Simulation summary

| Crystal | System | Method | Remark | Result |
|---|---|---|---|---|
| InGaZnO4 (amorphous, low density, 5.24 g/cm³) | O atom (bonded to 2 Ga and 1 Zn; 2.83 Å from the defect) at interstitial H (charge -1; as a hydroxyl; nearest metals Zn at 2.4 Å, Zn at 2.4 Å, Ga at 2.7 Å, In at 3.0 Å and Zn at 3.4 Å) | r2SCAN | such values missed their lab check; a learned potential made the glass; metals trap two of the electrons, and in HSE06 such forms are almost never as stable as charge +1; includes a lasting rearrangement of the glass | quadrupole coupling C_Q of ¹⁷O 5.24 MHz; field-gradient asymmetry η 0.61 |
| amorphous 1:3:6 indium-gallium-zinc oxide | O atom (bonded to 3 Zn; 3.56 Å from the defect) at interstitial H (charge -1; as H on metal; nearest metals Zn at 1.7 Å, Zn at 1.7 Å, Zn at 2.9 Å, Ga at 3.0 Å and Zn at 3.3 Å) | LAK on r2SCAN geometries | such values missed their lab check; a learned potential made the glass; usually not the lowest form at this charge; includes a lasting rearrangement of the glass; the sign means little, as η is near 1 | quadrupole coupling C_Q of ¹⁷O 4.05 MHz |
| amorphous In-Ga-Zn oxide (In:Ga:Zn = 2:2:1) | O atom (bonded to 3 In and 1 Zn at 2.12 to 2.25 Å), defect-free, quenched sample 8 | HSE06 on r2SCAN geometries | such values missed their lab check; a learned potential made the glass | quadrupole coupling C_Q of ¹⁷O 2.47 MHz |
| amorphous 10:1:1 indium-gallium-zinc oxide | O atom (bonded to 4 In; 3.30 Å from the defect) at an O vacancy (charge +2; the missing O was bonded to 4 In; nearest metals In at 2.2 Å, In at 2.5 Å, In at 2.6 Å, In at 2.6 Å and In at 3.7 Å) | HSE06 on r2SCAN geometries | such values missed their lab check; a learned potential made the glass | quadrupole coupling C_Q of ¹⁷O -3.22 MHz |
| amorphous 5:1:3 indium-gallium-zinc oxide | O atom (bonded to 2 In and 2 Zn; 3.25 Å from the defect) at an O vacancy holding one H (charge +1; as H on metal; the missing O was bonded to 1 Ga and 2 Zn; nearest metals Ga at 1.8 Å, Zn at 2.0 Å, Zn at 2.3 Å, Zn at 2.9 Å and Zn at 3.2 Å) | HSE06 on r2SCAN geometries | such values missed their lab check; a learned potential made the glass | quadrupole coupling C_Q of ¹⁷O 3.26 MHz |
| amorphous 4:1:1 indium-gallium-zinc oxide | O atom (bonded to 4 In; 3.90 Å from the defect) at interstitial H (charge -1; as a hydroxyl; nearest metals In at 2.5 Å, Zn at 2.6 Å, In at 2.7 Å, In at 2.7 Å and In at 3.0 Å) | HSE06 on r2SCAN geometries | such values missed their lab check; a learned potential made the glass; it may ionize in a larger cell; metals trap two of the electrons, and in HSE06 such forms are almost never as stable as charge +1 | quadrupole coupling C_Q of ¹⁷O -2.13 MHz |